First-principles data

| crystal | space group | case | theory | remark | result |
|---|---|---|---|---|---|
| CaMg5Ag2 | Immm | (100) surface, 5.4 Å film | rMS-RPBEl | doubtful: it includes the strain energy of another functional's geometry | surface formation energy 0.71 J m⁻² |
| Tl3OAt | P63/mmc | (11-20) surface, 10.8 Å film | r2SCAN+D4 | - | ionization potential 4.90 eV |
| NiSi | #59 | - | WC | - | DOS within ~0.4 eV of EF 0.283 states/eV per atom |
| BaLa2S4 | #63 | neutral fluorine interstitial, 28-atom cell, from the pure elements | WC | doubtful: it includes the strain energy of another functional's geometry | formation enthalpy -2.61 eV |
| SbAs2Se6 | #15 | - | HSE | - | DOS within ~0.4 eV of EF 0.224 states/eV per atom |
| Sc5IrZn4 | P4/mmm | Mn substituting for Sc (site 1 of 3), 1 in 20 | GGA-PBEsol | - | substitution energy 1.25 eV |
| MgAu8Ga2 | #12 | - | optB88-vdW | - | calculated band gap 0.00 eV |
| Ag4SbSe4 | #12 | (110) facet, 14.7 Å film | LDA | - | DOS within ~0.2 eV of EF 0.341 states/eV per atom |
| Y3RhGa3Si2 | #189 | - | r²SCAN | - | cell volume per atom 19.1 Å³/atom |
| Cu2HgSiS3Se | Cm | - | HSE12s+SOC | - | calculated band gap 1.65 eV |
| CaY2Pd | P4/mmm | (110) surface, 10.0 Å film | LDA | - | calculated band gap 0.00 eV |
| Na5BrI4 | #139 | (100) facet, 9.0 Å film | r²SCAN | - | ionization potential 5.86 eV |
| NbVCo2 | #123 | cobalt-site zinc, 1 in 16 | GGA-PBEsol | - | cell length a 2.791 angstrom; lattice parameter c 6.506 angstrom; average of the 4 shortest interatomic distances from the doping site 2.544 angstrom; volume change per atom 1.045 % |
| TiMo3 | Fm-3m | Ta substituting for Ti, 1 in 8 | r2SCAN+SOC | - | substitution energy -0.10 eV |
| Gd2SCl4 | #15 | (001) facet, 3.4 Å film | GGA-PBEsol | - | surface formation energy 0.43 J m⁻² |
| VSn2Se6 | R-3 | sheet, 2 layers | rev-vdW-DF2 | - | electron work function 5.90 eV |
| Au6Ag5In | - | (001)-oriented slab, about 12 Å thick ({110} on the underlying tetragonal axes), with Hg for the outermost Au | GGA-PBEsol | doubtful | electron work function 4.39 eV |
| SiSSe | #65 | selenium-site arsenic, 1 in 16 | rVV10 | - | total spin magnetic moment of the cell 1 μ_B; maximum atom-resolved spin moment 0.373 μ_B |
| In2S | R-3m | Tl substituting for In (3-fold site), 1 in 16 | optB88-vdW | doubtful: it includes the strain energy of another functional's geometry | substitution energy 0.02 eV |
| tetragonal spinel MnV2O4 | #141 | vanadium-site lead, 1 in 8 | r2SCAN-L | not the ground state; doubtful: it includes the strain energy of another functional's geometry | substitution energy 3.78 eV |
| KIBr2 | #166 | neutral bromine vacancy, 28-atom cell | r²SCAN | - | maximum host-atom displacement 1.272 angstrom |
| MgBrAt | C2/m | sheet, 2 layers | PET-MAD-S 1.6+D3(BJ) (machine-learned potential) | - | cleavage energy 0.20 J m⁻² |
| Hf3Zr3VBi2 | #157 | - | r²SCAN | - | cell length a 7.813 angstrom; lattice parameter c 3.811 angstrom |
| HfWMo2Si8 | Cmmm | neutral Si vacancy (next to 4 Mo, 5 Si and 1 W), 24-atom cell, from the pure elements | SOGGA | doubtful: it includes the strain energy of another functional's geometry | formation enthalpy 3.66 eV |